Computed values

formula; space group; functional; real permittivity ε′ at 633 nm; optical dielectric constant (imaginary part, 633 nm)
Ca4Ni3Cu; Pmm2; r2SCAN meta-GGA; -1.9; 14